First-principles data

ordered Sc0.8Al0.2N (110) (#87) (thickness t = 19.6 Å) was studied in GGA-PBEsol, where its mean NN distance equals 2.119 angstrom, its film thickness t from the outermost nuclear positions equals 18.42 angstrom and its min. internuclear distance equals 1.980 angstrom.
Co3 Ta1 (0001) (#166) (thickness t = 10.3 Å) was studied in GGA-PBEsol, where its mean NN distance equals 2.483 angstrom, its film thickness t from the outermost nuclear positions equals 8.239 angstrom and its min. internuclear distance equals 2.439 angstrom.
Within GGA-PBE, WC-type MoN (11-20) (thickness t = 7.2 Å) is found to have a mean NN distance of 2.123 angstrom, a film thickness t from the outermost nuclear positions of 5.622 angstrom and a min. internuclear distance of 2.073 angstrom.
The (100) surface of Na4PdPtAs4 (C2/m) (6.8 Å film) was studied in GGA-PBE, where its mean NN distance equals 2.712 angstrom, its film thickness t from the outermost nuclear positions equals 5.098 angstrom and its min. internuclear distance equals 2.489 angstrom.
Within GGA-PBE, the (11-20) surface of Ca2N (R-3m) (7.2 Å film) is found to have a mean NN distance of 2.241 angstrom, a film thickness t from the outermost nuclear positions of 5.425 angstrom and a min. internuclear distance of 2.193 angstrom.
A nanosheet of ordered InTe0.5Se0.5 (#8) (2 monolayers) was studied in PBE+D3(BJ), where its mean NN distance equals 2.720 angstrom, its geometric thickness (center to center of the outermost atoms) equals 14.37 angstrom and its average interlayer spacing equals 8.587 angstrom.
Within GGA-PBE, Fe2 Si1 (10-10) (#164) (thickness t = 10.2 Å) is found to have a mean NN distance of 2.370 angstrom, a film thickness t from the outermost nuclear positions of 9.131 angstrom and a min. internuclear distance of 2.346 angstrom.
A nanosheet of Bi1 S1 Sb1 Te2 was studied in r2SCAN meta-GGA, where its mean NN distance equals 2.898 angstrom, its geometric thickness (center to center of the outermost atoms) equals 6.978 angstrom, its lattice parameter a equals 4.216 angstrom, its unit-cell edge length b equals 7.356 angstrom and its mean bond length at the S site for 6-fold coordination equals 2.993 angstrom.
Within GGA-PBEsol, ordered Ge0.5Si0.5O2 (001) (#4) (thickness t = 7.0 Å) is found to have a mean NN distance of 1.627 angstrom, a film thickness t from the outermost nuclear positions of 6.554 angstrom and a min. internuclear distance of 1.621 angstrom.
CsCl-type ScAl (110) (thickness t = 7.1 Å) was studied in GGA-PBEsol, where its mean NN distance equals 2.897 angstrom, its film thickness t from the outermost nuclear positions equals 4.875 angstrom and its min. internuclear distance equals 2.897 angstrom.
Within GGA-PBE, C2 Ge1 Si2 Sn1 (11-20) (#156) (thickness t = 3.5 Å) is found to have a mean NN distance of 1.932 angstrom, a film thickness t from the outermost nuclear positions of 3.182 angstrom and a min. internuclear distance of 1.777 angstrom.
The (010) surface of MgMnS2 (Cm) (7.3 Å film) was studied in GGA-PBE (remark: not the ground state), where its mean NN distance equals 2.405 angstrom, its film thickness t from the outermost nuclear positions equals 7.260 angstrom and its min. internuclear distance equals 2.317 angstrom.
Within r2SCAN meta-GGA, ordered CdS0.5Se0.5 (100) (#31) (thickness t = 6.3 Å) is found to have a mean NN distance of 2.524 angstrom, a film thickness t from the outermost nuclear positions of 4.687 angstrom and a min. internuclear distance of 2.471 angstrom.
Within GGA-PBE, Nb1 Re1 Si4 (100) (#12) (thickness t = 4.0 Å) is found to have a mean NN distance of 2.556 angstrom, a film thickness t from the outermost nuclear positions of 2.525 angstrom and a min. internuclear distance of 2.524 angstrom.
Within GGA-PBE, Cd3 Sc1 (0001) (#194) (thickness t = 9.8 Å) is found to have a mean NN distance of 3.053 angstrom, a film thickness t from the outermost nuclear positions of 7.600 angstrom and a min. internuclear distance of 3.028 angstrom.
Fe1 Sb2 (010) (#58) (thickness t = 13.0 Å) was studied in GGA-PBE, where its mean NN distance equals 2.566 angstrom, its film thickness t from the outermost nuclear positions equals 11.85 angstrom and its min. internuclear distance equals 2.548 angstrom.